Calculated properties

compound & symmetry & system & functional & remark & surface energy σ [J m-2] \\
\hline
Rh4PtAl5 & P4/mmm & (110) surface, 6.2 Å film & r2SCAN meta-GGA & - & 1.89 \\
Al$_2$Fe$_2$La$_2$C(010) surface & C2/m, monoclinic & t$_{film}$ = 6.3 Å & BEEF-vdW & doubtful: it includes the strain energy of another functional's geometry & 1.62 \\
Ag4Cu5 & P-1 & (001) surface, 5.8 Å film & GGA-PBEsol & - & 1.31 \\
Cu$_4$Co$_3$(11-20) surface & R3m, rhombohedral & t$_{film}$ = 5.0 Å & r2SCAN meta-GGA & - & 2.13 \\